Calculations on monoclinic HfTiMo2N4(010) surface (C2/m, monoclinic) (film thickness 4.3 Å) with r2SCAN meta-GGA yield a DOS near EF (about ±0.2 eV) of 0.547 states/eV per atom.
With r2SCAN+rVV10, we obtain for a bismuth-on-molybdenum substitution (site 2 of 3) in orthorhombic Mo2Se3Te (Imm2, orthorhombic) (12.5% Bi-doped) a unit-cell parameter a of 3.477 angstrom, a cell length b of 26.54 angstrom, a unit cell dimension c of 6.018 angstrom, a ⟨d⟩ from the doped site to its 6 NNs of 2.770 angstrom and a volumetric strain based on volume per atom of 4.875 %.
Calculations on a platinum-on-palladium substitution in hexagonal CaPd3Au2 (P6/mmm, hexagonal) (5.56% Pt-doped) with HSE06 hybrid DFT yield a DOS near EF (about ±0.4 eV) of 0.351 states/eV per atom.
With r2SCAN+rVV10, we obtain for an atomically thin sheet of orthorhombic Ge2STe (Pmc2_1, orthorhombic) (2 monolayers) (remark: doubtful) a VBM depth below vacuum of 4.49 eV.
With r2SCAN meta-GGA, we obtain for orthorhombic Sc2Ni2Zn(010) surface (Immm, orthorhombic) (film thickness 7.7 Å) a surface formation energy of 1.85 J m⁻².
Calculations on a bromine-on-selenium substitution (site 2 of 6) in monoclinic Rb2Si2Se5 (C2/c, monoclinic) (substitution level 1/20) with HISS yield a total spin magnetic moment of the cell of 1 Bohr magnetons and a highest spin magnetic moment among all atomic sites of 0.204 Bohr magnetons.
With r2SCANh, we obtain for Na4Ca2Ge2ICl11 (P1) (far pair) a calculated maximum gap around the Fermi energy of 4.329 eV and a calculated energy of the lowest unoccupied state relative to the highest occupied state of 4.329 eV.
With vdW-DF3-opt2, we obtain for a sulfur-on-tellurium substitution (next to 3 Sb) in a sheet of ScSbSe2Te (substitution level 1/6) (remark: doubtful) an EA of 4.26 eV.
With SCAN+rVV10, we obtain for Ga substituting for Si in CuInSiO4 (Imma) (1 in 6) a total spin magnetic moment of the cell of 1 Bohr magnetons and a highest spin magnetic moment among all atomic sites of 0.320 Bohr magnetons.
With PET-OMAD-S (machine-learned potential), we obtain for orthorhombic ZrRhAs (Pnma, orthorhombic) a bulk modulus B0 of 179 GPa.
Calculations on rhombohedral Ta3C2 (R-3c, rhombohedral) with DFT (PBEsol) yield a DOS near EF (about ±0.2 eV) of 0.474 states/eV per atom.
With HSEsol, we obtain for trigonal Ca2MnI6 (P-31m, trigonal) a calculated bandgap of 3.96 eV.
With rev-vdW-DF2, we obtain for the (010) surface of CdHgSe2 (Cm) (6.5 Å film) a VBM depth below vacuum of 5.47 eV.
Calculations on L12 YPd3(111) surface (Pm-3m, cubic) (film thickness 11.7 Å) with r2SCAN meta-GGA yield a DOS near EF (about ±0.2 eV) of 0.383 states/eV per atom.
Calculations on tetragonal Ta2NbW2Mo (I4mm, tetragonal) with MACE-MPA-0 (machine-learned potential) yield a modulus of rigidity (Hill average) of 86.70 GPa, an E_VRH of 235.8 GPa, an ω_max(Γ) of the simulation cell of 230.2 cm-1, an excess enthalpy over a mechanical mixture of P4/mmm Ta3W2Mo and P4/mmm Nb3W2Mo of 1.851 meV atom⁻¹, a Poisson's ratio (Voigt–Reuss–Hill average) of 0.360 and a polycrystalline longitudinal elastic wave velocity vl of 5.154 km/s.
With HSE06 hybrid DFT, we obtain for rhombohedral Pd8ON15 (R-3, rhombohedral) (near configuration) a calculated energy of the lowest unoccupied state relative to the highest occupied state of 0.000 eV.
Calculations on monoclinic PtAg2 (P2/m, monoclinic) with r2SCAN meta-GGA yield a DOS near EF (about ±0.4 eV) of 0.371 states/eV per atom.
With DD-PBE0, we obtain for a neutral missing silicon atom in tetragonal MgTl2SiTe4 (I-42m, tetragonal) (periodic cell with 32 atoms) a calculated maximum gap around the Fermi energy of 0.820 eV and a calculated energy of the lowest unoccupied state relative to the highest occupied state of 0.820 eV.
Calculations on a zinc-on-aluminum substitution (site 1 of 2) in orthorhombic Ga3Al4P7 (Imm2, orthorhombic) (substitution level 1/8) with r2SCAN meta-GGA yield a ΔE_sub of 1.69 eV.
Calculations on a neutral C vacancy (site 2 of 5) in TiMo2Si2C5 (P3m1) (40-atom cell, from the pure elements) with r2SCAN meta-GGA yield a defect formation energy of 0.79 eV.
With PBEsol+D3(BJ), we obtain for the (100) surface of Ga5P2Sb3 (Imm2) (8.3 Å film) a VBM depth below vacuum of 4.80 eV.
With GW (G0W0 from r2SCAN), we obtain for monoclinic BiSbS3 (C2/m, monoclinic) a calculated minimum direct band gap of 1.699 eV.
Calculations on monoclinic TaNb3Ti2C6(100) surface (C2/m, monoclinic) (film thickness 9.3 Å) with r2SCAN meta-GGA yield a surface formation energy of 3.38 J m⁻².
Calculations on a neutral Ti vacancy (site 4 of 5) in Ti12InSn3 (Pmmm) (32-atom cell) with r2SCAN meta-GGA yield a DOS near EF (about ±0.4 eV) of 1.381 states/eV per atom.
With OFR2, we obtain for a neutral Al vacancy in CaMgAl (C2/m) (36-atom cell) a DOS near EF (about ±0.4 eV) of 0.560 states/eV per atom.
With r2SCAN+rVV10+SOC, we obtain for neutral interstitial tantalum in monoclinic TaNb2MoS8 (Cm, monoclinic) (24-atom supercell, referenced to the pure elements) (remark: doubtful: it includes the strain energy of another functional's geometry) a defect formation energy of -2.52 eV.
With GFN1-xTB (tight binding), we obtain for a nitrogen-on-sulfur substitution (site 1 of 4) in hexagonal ZrWMo2S8 (P-6m2, hexagonal) (substitution level 1/24) (remark: doubtful: the cells may differ in a second way, such as a distortion that only some of them made, so their differences needn't come from the stated change) a DOS near EF (about ±0.4 eV) of 0.247 states/eV per atom.
Calculations on tetragonal Sc2ZnAl (P4/mmm, tetragonal) with WC (remark: doubtful: it includes the strain energy of another functional's geometry) yield an enthalpy of formation of -0.44 eV/atom.
With PET-OMat-S (machine-learned potential), we obtain for a neutral tin antisite on the germanium site in monoclinic Sn7Ge2Si7 (P2, monoclinic) (32-atom supercell, referenced to the pure elements) a defect formation energy of 0.08 eV.
With rVV10, we obtain for monoclinic MgMn2Cl6 (C2/m, monoclinic) (remark: not the ground state) an enthalpy of formation of -1.52 eV/atom.
Calculations on a neutral missing lanthanum atom in monoclinic SrLa2Ag2Al7 (C2/m, monoclinic) (36-atom supercell, referenced to the pure elements) with r2SCAN meta-GGA yield a defect formation energy of 2.75 eV.
Calculations on a neutral missing magnesium atom (next to 1 In and 11 Mg) in tetragonal Mg8In (I4/mmm, tetragonal) (supercell of 27 atoms, under magnesium-rich conditions) with r2SCAN+SOC (remark: doubtful: it includes the strain energy of another functional's geometry) yield a defect formation energy of 0.92 eV.